| formula | space group | case | theory | remark | q_Bader [e] | minimum V-C distance [angstrom] |
|---|---|---|---|---|---|---|
| VC | Fm-3m | (110)-oriented surface, slab thickness 16.1 Å, stepped cleavage surface, lateral cell dimensions 4.14 × 5.86 Å, V at depth 1.52 Å from the uppermost atom | r2SCAN | r2SCAN probably overstates the clean faces' magnetism; the slab has begun to turn into another phase | 1.52 | 1.938 |